Q: What does DFT-r2SCAN give for a Ga vacancy near the interface of amorphous Al2O3 on β-Ga2O3(-201) (2.3 Å into β-Ga₂O₃ from interface 1) (remark: one site in one model; the same calculation in HSE06 missed its lab check)?
A: The transition level above valence band of β-Ga2O3 (-1/-2) is 1.11 eV and the transition level above valence band of β-Ga2O3 (-2/-3) is 1.37 eV.

Task: estimate the HISS result for an oxygen vacancy (V_O) in the vicinity of the β-Ga₂O₃(2̄01)/amorphous SiO₂ interface (5.7 Å from interface 1 in a-SiO₂, coordinated by 2 Si) (remark: one site in one model; a metastable level in HSE06; not converged with the cell's size; the same calculation in HSE06 missed its lab check).
Answer: transition level above valence band of β-Ga2O3 (+2/+1) 3.46 eV